First-principles data

Within PBE, cubic HfOS [F-43m, No. 216] is found to have a formation energy per atom of -1.81 eV per atom.
Within PBE+D3(BJ), trigonal HfAsI [P3m1, No. 156] (-1% biaxial strain in the (0001) plane) is found to have a volume of 26.8 Å³/atom.
CdFe2O4 [I41/amd] (-1% biaxial strain in the (001) plane) was studied in PBEsol, where its volume equals 11.5 Å³/atom.
Li2TaNbO6 [R-3] (+2.25% shear strain between [11-20] and [1-100]) was studied in PBE, where its computed lowest direct bandgap equals 2.914 eV.